Formula & Case & Method & Remark & IAO-derived net atomic charge q(O) in the ground state [e] \\
\hline
amorphous HfO2 on amorphous Al2O3 & O atom (bonded to 3 Al at 1.76 to 1.83 Å; 2.5 Å from the defect's centre; 3.8 Å into the amorphous Al2O3 from the other interface) at an O vacancy (charge +2; 5.1 Å into the amorphous Al2O3 from the interface) in a stack & HSE06 & one small model of the interface; includes a wider rearrangement of the stack & -0.91 \\
HfO$_2$/SiO$_2$/(001) Si heterostructure & O atom (bonded to 1 Si at 1.69 Å and 3 Hf at 2.31 to 2.53 Å; 4.6 Å from the defect's centre; 1.1 Å into the amorphous HfO2 from the SiO2/HfO2 interface nearest the channel's upper face) at an O vacancy (charge +2; 0.1 Å into the amorphous SiO2 from the SiO2/HfO2 interface nearest the channel's upper face) in a stack & HSE06 & one small model of the interface; includes a wider rearrangement of the stack & -0.90 \\
a-HfO$_2$/a-InGaZnO$_4$ stack & O atom (bonded to 1 H at 0.96 Å, 1 In at 2.23 Å and 2 Hf at 2.42 to 2.43 Å; bonded to the added H; 0.6 Å into the amorphous InGaZnO4 from the interface) at interstitial H (charge +1; 1.0 Å into the amorphous InGaZnO4 from the interface) in a stack & HSE06 & one small model of the interface & -0.79 \\
amorphous HfO2 on amorphous SiO2 & O atom (bonded to 3 Hf at 2.01 to 2.22 Å; 2.3 Å from the defect's centre; 2.3 Å into the amorphous HfO2 from the interface) at an O vacancy with added H (charge -1; 1.5 Å into the amorphous HfO2 from the interface) in a stack & HSE06 & one small model of the interface & -0.77 \\
orthorhombic Hf$_{0.5}$Zr$_{0.5}$O$_2$(100)/amorphous SiO$_2$ stack & O atom (bonded to 2 Hf at 2.05 to 2.59 Å and 2 Zr at 2.08 to 2.12 Å; 2.8 Å from the defect's centre; 2.9 Å into the orthorhombic Hf0.5Zr0.5O2 from the interface) at an O vacancy (charge 0; 4.5 Å into the orthorhombic Hf0.5Zr0.5O2 from the interface) in a stack & HSE06 & one small model of the interface; the alloy is an ordered stand-in & -0.77 \\
SiO$_2$ on (001)-oriented Si$_{0.5}$Ge$_{0.5}$ strained to match the silicon lattice & O atom (bonded to 2 Si at 1.65 Å with an angle of 127°; 2.5 Å from the defect's centre; 1.4 Å into the Si0.5Ge0.5 from the interface) at interstitial H (charge 0; spin moment 1 μB; 0.6 Å into the amorphous SiO2 from the interface) in a stack & HSE06 & one small model of the interface; the alloy is an ordered stand-in; includes a wider rearrangement of the stack & -0.89 \\
SiO2 on Si0.75Ge0.25(110) strained to Si & added O atom (bonded to 1 H at 0.97 Å and 1 Si at 1.60 Å with an angle of 120°; 4.8 Å into the amorphous SiO2 from the interface) at a Si dangling bond (backed by three O) with added OH (charge 0; 4.5 Å into the amorphous SiO2 from the interface) in a stack & HSE06 & one small model of the interface & -0.86 \\
GeO$_2$ film on the Ge(001) substrate & O atom (bonded to 2 Ge at 1.74 to 1.75 Å with an angle of 135°; 2.6 Å from the defect's centre; 2.8 Å into the amorphous GeO2 from the interface) at an O vacancy (charge 0; 2.6 Å into the amorphous GeO2 from the interface) in a stack & HSE06 & one small model of the interface & -0.84 \\